Crystal & Space group & Case & Theory & Result \\
\hline
NaAuTe & P63/mmc & -0.5% axial strain in the [0001] direction & DFT (PBE) & energy difference ΔE with respect to the unstrained lattice 0.093 meV per atom; applied uniaxial stress (σ > 0 for tension) -0.119 GPa \\
tetragonal SrZrO3 & I4/mcm & +2.4% biaxial strain in the (001) plane & CHGNet 0.3.0+D3(BJ) (machine-learned potential) & energy difference ΔE with respect to the unstrained lattice 11.79 meV per atom; mean in-plane stress (negative in compression) 5.569 GPa \\
La3Sc & Imm2 & +2.4% uniaxial strain along [010], other dimensions held & MACE-MPA-0 (machine-learned potential) & energy difference ΔE with respect to the unstrained lattice 3.849 meV per atom; applied uniaxial stress (σ > 0 for tension) 1.455 GPa \\
beta-Si3N4 & P63/m & +2.4% axial strain in the [11-20] direction & PET-OMat-S (machine-learned potential) & energy difference ΔE with respect to the unstrained lattice 5.972 meV per atom; applied uniaxial stress (σ > 0 for tension) 7.601 GPa \\
Cd7S6Se & R3m & -1.5% biaxial strain in the (0001) plane & Stillinger-Weber (force field) & energy difference ΔE with respect to the unstrained lattice 4.888 meV per atom; mean in-plane stress (negative in compression) -2.110 GPa \\
TiSe2 & - & 2D slab, under an in-plane biaxial strain of +1.5% & PET-MAD-S 1.6 (machine-learned potential) & energy difference ΔE with respect to the unstrained lattice 4.236 meV per atom; average in-plane stress (tensile positive) 1.225 N/m \\
KLaZr2O6 & I-42m & -1.2% biaxial strain in the (001) plane & SevenNet-l3i5 (machine-learned potential) & energy difference ΔE with respect to the unstrained lattice 3.357 meV per atom; mean in-plane stress (negative in compression) -3.161 GPa \\
MgCdZnO3 & P3m1 & (0001) in-plane biaxial strain of +0.5% & DFT (PBEsol) & energy difference ΔE with respect to the unstrained lattice 0.290 meV per atom; mean in-plane stress (negative in compression) 0.708 GPa \\